S diffusion along the Σ5(310)[001] STGB in fcc Cu
functional: PBEsol
remark: the same calculation in r2SCAN missed its lab check
energy barrier for migration along [001] of the pair formed by S on a Cu site and a Cu vacancy: 0.62 eV
energy barrier for migration along [1-30] of the pair formed by S on a Cu site and a Cu vacancy: 0.83 eV
migration energy of the S interstitial or interstitialcy along [001]: 0.39 eV
migration energy of the S interstitial or interstitialcy along [1-30]: 1.00 eV